compound	symmetry	functional	formation energy per atom [eV/atom]
CdSnAsSb	I212121	PET-OMAD-S (machine-learned potential)	-0.03
CaCuNiGa2	I-4m2	DFT (PBEsol)	-0.36
CoMoNb₂	P4/mmm	DFT (PBEsol)	-0.07
Ru2CuAl	Pmmm	MACE-MPA-0 (machine-learned potential)	-0.08
Nb₃Ta₂Ti	P4/mmm	DFT (r2SCAN)	0.04
ordered AuAlSe₁.₅Te₀.₅	C2	DFT (PBEsol)	-0.39
RbMgBi	P4/nmm	DFT-LDA	-0.54
RhYSe	F-43m	DFT (PBEsol)	-1.09